Calculated properties

zinc indium telluride (ZnIn2Te4) (I-42m)
functional: hybrid DFT (HSE06)
calculated direct band gap: 1.45 eV
measured: ZnIn2Te4 (phase not stated): smallest direct gap = 1.87 eV (300 K, unpolarized reflection)

Ni3LiO4 (Immm)
functional: DFT (r2SCAN)
remark: the magnetic order is undecided
maximum magnetic moment on an individual atom: 1.57 μ_B
net magnetization: 0.01 T
spin polarization ratio at the Fermi energy (absolute value): 46 %
magnetic energy difference ΔE = E_other − EFM (lowest-energy other order): -90 meV per magnetic atom